Calculated properties

cyclo[C(CH2)CHCHCHCH] adsorbed on Sc/Si-terminated ScSi(010) (axes c < a < b) by r2SCAN+rVV10//rev-vdW-DF2 (remark: the same calculation in rev-vdW-DF2 missed its lab check) => adsorption energy (negative if bound) -3.35 eV, formation energy (against CH4(g) and H2(g)) 5.48 eV
a-In-Zn-O (cation ratio In:Zn = 1:5), O atom (neighbours Zn at 1.91 Å (which has 4 O), Zn at 2.00 Å (4 O), Zn at 2.01 Å (4 O), Zn at 2.05 Å (4 O)), melt-quench model no. 2, without defects by HSE06 ΔSCF on r2SCAN geometries (remark: not checked against measurements; a learned potential made the glass) => core-level O 1s binding-energy shift (relative to its element's mean in the defect-free film) -0.24 eV
a 6-layer stack of MoSe2 in AbA BcB CaC AbA BcB CaC stacking, sites lettered from the bottom, anions in capitals by r2SCAN+rVV10 (remark: not checked against measurements) => interlayer binding energy (per interface) 21.77 meV/Å²
rhombohedral Ga1 In1 O4 Zn1 (#160), iridium atom occupying an indium lattice site by DD-RSH-CAM => emission width at 300 K (electron capture at charge +2) 0.65 eV
SiHOC(CH3)(CHC(CH3)(O)) adsorbed on Ru(10-15) by rev-vdW-DF2 (remark: a bond is so stretched that an adsorbate may be little more than its pieces; some starts fell apart, so it may be short-lived) => shortest bond from adsorbate C to surface Ru 2.23 Å, shortest bond from adsorbate O to surface Ru 2.00 Å, shortest bond from adsorbate Si to surface Ru 2.41 Å, shortest bond from adsorbate H to surface Ru 1.71 Å, longest C-C bond length within the adsorbate 1.52 Å, longest C-O bond length within the adsorbate 1.47 Å
a-In-Ga-O (cation ratio In:Ga = 1:1), O atom (bonded to 3 In and 1 Ga at 1.84 to 2.36 Å), melt-quench model no. 2, without defects by HSE06 on r2SCAN geometries (remark: such values missed their lab check; a learned potential made the glass) => quadrupole coupling C_Q of ¹⁷O 2.78 MHz
phosphorus interstitial in amorphous TaN, inserted into the largest voids, then relaxed, average over sites by r2SCAN (remark: a learned potential made the glass) => Bader charge of P (at rest) -1.02 e, Bader volume of P (at rest) 18.6 Å³, magnetic moment of P (at rest) 0.0 μB, distance from P to its nearest atom (at rest) 2.30 Å
Ca + As system (two neutral atoms in free space), lowest electronic state found, relative to the separated-atom limit by scalar-relativistic Hartree-Fock (remark: not checked against measurements) => interaction energy (1.1 Å apart) 79.92 eV, interaction energy (1.2 Å apart) 53.54 eV, interaction energy (1.3 Å apart) 36.42 eV, interaction energy (1.4 Å apart) 25.31 eV, interaction energy (1.5 Å apart) 18.00 eV, interaction energy (1.6 Å apart) 13.05 eV
SiH3(NMe2) adsorbed on hydroxylated wurtzite ZnO(10-10), with 3.0 terminal OH, 3.0 bridging OH and 3.0 H2O per nm², undissociated, 0.75 molecules/nm² by ωB97M-V//r2SCAN+rVV10 (remark: not checked against measurements; at best metastable, as a reacted form is lower in r2SCAN+rVV10) => adsorption energy (negative if bound) -0.57 eV
aqueous reaction of water with the SiGe model cluster Ge(SiH3)(OH)2-SiH3 that breaks the Ge–Si bond, neat H₂O, 3 added explicit H₂O, direct route other than the lowest-lying one located, no intermediate adduct by r2SCAN-D4/SMD//B3LYP-D4 (remark: this method missed its lab check; ωB97M-V's barriers for Ge and SiGe are far above those from measured etch rates) => Gibbs energy barrier at 25 °C (largest rise from the reactants or any minimum reached first) 152.4 kJ/mol
monoclinic ZrO2, carbon atom occupying an oxygen lattice site, charge +3, spin 1/2, on the O site with 3 Zr at a mean 2.09 Å, about C1 symmetry, nucleus: Zr with 6 O at 2.06 to 2.21 Å and 1 C at 2.33 Å, 2.33 Å from the atom with the most spin by r2SCAN on HSE06 geometries (remark: the isotropic part lacks core polarization; in a test radical the isotropic part was over 25% off the all-electron value) => axial ⁹¹Zr hyperfine coupling b (A∥ = a + 2b) -11.2 MHz
a 2-atom Ru cluster on α-cristobalite SiO2(101) with 4.9 Si-CH3 per nm², lowest heaped or upright form by r2SCAN+rVV10 (remark: may include a change of the surface itself) => shortest Ru-Ru distance within the cluster 2.13 Å, shortest distance to a surface O atom 2.36 Å, net Bader charge on the cluster 0.06 e, net Hirshfeld spin moment on the cluster 3.9 μB, adhesion energy against the free cluster frozen in this shape (positive if bound) 0.79 eV
Ruddlesden–Popper (RP) compound Ba3Hf2O7, (001) film, +2% epitaxial strain, I4/mmm structure by r2SCAN+rVV10 (remark: not checked against measurements; functionals give different space groups) => strain energy relative to the stress-free cell 139.1 meV per formula unit, mean in-plane stress (positive if tensile) 5.7 GPa
O vacancy in amorphous In–Ga–Zn–O with a cation ratio In:Ga:Zn of 2:3:1, independent structural model 2 with 174 atoms by HSE06 (relaxed in HSE06) + transition-state theory with r2SCAN prefactors (remark: a learned potential made the glass; not checked against measurements; corrected for the glass's own relaxation) => activation energy of the defect's diffusivity (charge +2, 100 to 400 °C) 1.87 eV, log10 of the diffusivity's Arrhenius prefactor in cm²/s (charge +2, 100 to 400 °C) -1.2
reconstructed fluorinated rutile TiO2(110) surface with terminal and bridging F, after adsorption of 7.0 HF/nm², 1.15 nm² supercell by r2SCAN+rVV10 (remark: a rebuilt layer, which a real surface needn't reach; from a provisional projection; sensitive to the slab's thickness) => mean H-O ICOHP (added H bonded to 1 O) -9.33 eV, mean H-O bond order ICOBI (added H bonded to 1 O) 0.74
reactant complex of the gas-phase reaction Hf(CH3)2Cp2 + HOSiH2OSiH2OH → Hf(OSiH2OSiH2OH)(CH3)Cp2 + CH4, singlet; second reactant: a molecular model of a pair of neighbouring silanols; surface modeled: silica by ωB97X-D3(BJ) => H-C distance (bond that the reaction forms) 2.08 Å, H-C Mayer bond order (bond that the reaction forms) 0.11
Cu adatom on a free-standing 1H-MoTe2 monolayer containing a single top-layer Te vacancy by rev-vdW-DF2 on r2SCAN+rVV10 geometries (remark: the same calculation in r2SCAN+rVV10 missed its lab check; the highest hop lies on one face, not in the crossing) => energy relative to the free atom (at the transition state for passing through) -1.16 eV, energy relative to an adatom on the pristine sheet (at the transition state for passing through) 0.14 eV
crystalline InP (F-43m) containing 6.25 Si_P impurities per hundred P sites (1.2×10²¹ cm⁻³), periodic impurity array (q = 0), undoped r2SCAN+rVV10 latt. params., w/o SOC by TASK on r2SCAN geometries (remark: not checked against measurements) => Fermi level below the valence band edge (undoped host with as many holes in rigid bands) 0.286 eV, density of states at the Fermi level (undoped host with as many holes in rigid bands) 6.8e+21 per eV per cm³
N(CH3)2 adsorbed on Si-terminated tetragonal MoSi2(112), supercell area of 1.24 nm² by RPBE//rev-vdW-DF2 (remark: not checked against measurements; the surface itself rearranges; a forced packing, past saturation) => mean formation energy per adsorbate (7.3 per nm², against CH4(g), NH3(g) and H2(g)) 3.46 eV
the reaction SiH4* → SiH3* + H* on Si-terminated C54-TiSi2(111) precovered with 8.8 Br per nm², 1.36 nm² cell by r2SCAN+rVV10//rev-vdW-DF2 (remark: the same calculation in rev-vdW-DF2 missed its lab check on clean surfaces' barriers; the surface itself rearranges; an adsorbed state may be short-lived; the layer has a lower arrangement that the search missed; the barrier may be too high, as the path starts above the reactants' lowest state; counts from the reactant's rearranged layer; the top may be too high, as its layer is in a higher form than the reactant's; the search may have missed a lower arrangement of the layer; may include a further rebuilding of the surface; the layer is metastable) => reverse activation barrier from the separately adsorbed products 0.74 eV
amorphous oxide with a metal composition of In:Ga:Zn = 3:1:2, In atom (bonded to 5 O; 3.30 Å from the defect) at interstitial H (charge +1; as a hydroxyl; nearest metals Zn at 2.3 Å, Ga at 2.4 Å, Zn at 2.7 Å, In at 2.8 Å and Ga at 2.9 Å) by HSE06 on r2SCAN geometries (remark: such values missed their lab check, which had only other elements; a learned potential made the glass) => quadrupole coupling C_Q of ¹¹⁵In -304 MHz
baddeleyite-type HfO2, complex formed by the oxygen self-interstitial and a silicon atom occupying a hafnium lattice site, charge +1, spin 1/2, about C1 symmetry, nucleus: O with 1 O at 1.32 Å and 2 Hf at 2.20 to 2.53 Å, 1.32 Å from the atom with the most spin by HSE06 => principal ¹⁷O hyperfine value (smallest in size) 30.4 MHz, principal ¹⁷O hyperfine value (middle in size) 35.1 MHz, principal ¹⁷O hyperfine value (largest in size) -151 MHz, core-polarization part of the isotropic ¹⁷O hyperfine coupling 49.0 MHz
Si2 adsorbed on Rh(111) by rev-vdW-DF2 (remark: an adsorbate's atoms are at most weakly bonded to each other; some starts fell apart, so it may be short-lived) => shortest bond from adsorbate Si to surface Rh 2.31 Å, Si-Si bond length within the adsorbate 2.89 Å
a-In-Ga-O (cation ratio In:Ga = 1:5), H atom (neighbours Ga at 1.68 Å (which has 4 O), In at 2.01 Å (5 O); nearest O at 2.50 and 2.54 Å) at an O vacancy holding two H (charge 0; as two H on metals; the missing O was bonded to 1 In and 3 Ga; nearest metals Ga at 2.1 Å, Ga at 2.1 Å, In at 2.3 Å, Ga at 2.8 Å and In at 3.5 Å) by HSE06 on r2SCAN geometries (remark: such values missed their lab check, which had only other elements; a learned potential made the glass) => quadrupole coupling C_Q of ²H 0.082 MHz, field-gradient asymmetry η 0.01
an isolated pair of neutral B and Al atoms, lowest electronic state found, spin-unrestricted by scalar-relativistic r2SCAN => expectation value of S² (0.7 Å apart) 2.01, expectation value of S² (0.8 Å apart) 2.01, expectation value of S² (0.9 Å apart) 2.01, expectation value of S² (1 Å apart) 2.01, expectation value of S² (1.1 Å apart) 2.01, expectation value of S² (1.2 Å apart) 2.02
a-Ga-Zn-O (cation ratio Ga:Zn = 1:1), H atom (neighbours Zn at 1.66 Å (which has 3 O), Zn at 1.68 Å (3 O); nearest O at 2.45 and 2.49 Å) at an O vacancy holding one H (charge 0; as H on metal; the missing O was bonded to 1 Ga and 3 Zn; nearest metals Zn at 2.0 Å, Zn at 2.0 Å, Ga at 2.0 Å, Zn at 2.1 Å and Zn at 3.6 Å) by HSE06 on r2SCAN geometries (remark: not checked against measurements; a learned potential made the glass; this form is never the stable one in HSE06) => isotropic ¹H hyperfine coupling 2.6 MHz, principal ¹H hyperfine value (smallest in size) 1.5 MHz, principal ¹H hyperfine value (middle in size) 1.8 MHz, principal ¹H hyperfine value (largest in size) 4.6 MHz
a-Ga-Zn-O (cation ratio Ga:Zn = 5:1), O atom (bonded to 4 Ga; to 3 Ga without the defect; 2.34 Å from the defect) at interstitial H (charge -1; as H on metal; nearest metals Ga at 1.7 Å, Ga at 2.0 Å, Ga at 2.2 Å, Ga at 2.7 Å and Ga at 2.9 Å) by HSE06 on r2SCAN geometries (remark: such values missed their lab check; a learned potential made the glass; usually not the lowest form at this charge) => quadrupole coupling C_Q of ¹⁷O -3.01 MHz
W(110) (clean surface), reaction BuNH2 → C4H10N* + H* (by C-H scission; BuNH2 = butylamine), surface cell area 1.13 nm² by r2SCAN+rVV10 (remark: not checked against measurements) => reaction energy (from the separated reactants to the adsorbed products, with the surface annealed) -2.43 eV
tetragonal As1 Nb1 (#109), unsupported (001) film with a thickness of 0.59 nm, made, 4 atomic layers thick, inequivalent surfaces, Nb-terminated top with an ordered O overlayer at a coverage of 8.3 atoms/nm², 300 K, current along the high-conductivity in-plane <100> axis, atomic-sphere projection by r2SCAN => share of the ballistic conductance (on the adsorbed O) 2.8 %, share of the ballistic conductance (layer 1 from the top, Nb) 59.9 %, share of the ballistic conductance (layer 2 from the top, As) 2.8 %, share of the ballistic conductance (layer 3 from the top, Nb) 26.3 %, share of the ballistic conductance (layer 4 from the top, As) 8.3 %
N(CH3)2 adsorbed on Al/Co-terminated CoAl(110), supercell area of 0.91 nm² by rev-vdW-DF2 (remark: not checked against measurements; the surface itself rearranges; at best metastable in rev-vdW-DF2; a forced packing, past saturation; lies above a mixture of thinner and denser layers in rev-vdW-DF2) => mean formation energy per adsorbate (7.7 per nm², against CH4(g), NH3(g) and H2(g)) 3.16 eV
chlorine-covered silicon (001)-2×1 surface with its in-plane lattice parameter changed by −1.5%, reaction GeH4(g) + Cl* → H* + GeH3Cl(g) (exchange with a surface group; the two bonds swap partners) at a surface Si atom, 2.29 nm² supercell by HSE06-D3(BJ)//r2SCAN+rVV10 (remark: not checked against measurements; includes a rearrangement after desorption) => overall barrier (largest rise from any state to a later one, desorption included) 1.65 eV
InMe3 adsorbed on a free sheet of graphene, undissociated, 0.77 molecules/nm² by r2SCAN+rVV10 (remark: not checked against measurements) => adsorption energy (negative if bound) -0.57 eV